DFT results

SrCa2NAs (space group P4/mmm), in the unit cell of SrCa2NSb by DD-r2SCANH -> calculated energy band gap 1.32 eV
GeSiO4 (space group Cmmm) by DFT-LDA -> calculated energy band gap 3.49 eV
MgHgSe2 (space group P-4m2) by HSE06 hybrid DFT -> calculated energy band gap 1.49 eV
full-Heusler Co2FeAl, +1.5% [111] uniaxial strain, lateral dimensions fixed by HSE06 hybrid DFT -> calculated energy band gap 0.00 eV
Mg3HgTe4 (space group P-43m), +1.5% [001] uniaxial strain by HSE06 hybrid DFT -> calculated energy band gap 1.93 eV
CaCdCu4O6 (space group Pmm2), biaxially strained by +1.5% in the (100) plane by PBEsol+D3(BJ) -> calculated energy band gap 0.00 eV
Co3NiGeSi3 (space group R3) by HSE06 hybrid DFT -> calculated energy band gap 0.00 eV
AuAlTe2 (space group I-42d) by r2SCAN meta-GGA -> calculated energy band gap 0.73 eV
AlBN2 (space group Pmc21), at 2 GPa by HSE06 hybrid DFT -> calculated energy band gap 5.56 eV
SrPdO3 (space group C2/m) by DFT (PBEsol) -> calculated energy band gap 1.35 eV
In2PdNi (space group P4/mmm), +2.25% shear, axes [001] and [100] by r2SCAN meta-GGA -> calculated energy band gap 0.00 eV
AgTl2AsTe2 (space group I-4m2) by r2SCAN+SOC -> calculated energy band gap 0.00 eV
NiAuSn (space group I4/mmm), +0.75% [100] uniaxial strain by HSE06 hybrid DFT -> calculated energy band gap 0.00 eV
HfTiTa4 (space group F-43m), in the unit cell of HfZrTa4 by r2SCAN meta-GGA -> calculated energy band gap 0.00 eV
Cs2KMoBrF5 (space group I4mm), biaxially strained by -3% in the (001) plane by DFT-LDA -> calculated energy band gap 1.09 eV
KNa2Au3SbP (space group R3m) by DFT (PBEsol) (remark: doubtful: the gap is so narrow that the bands may be crossed or inverted) -> calculated energy band gap 0.02 eV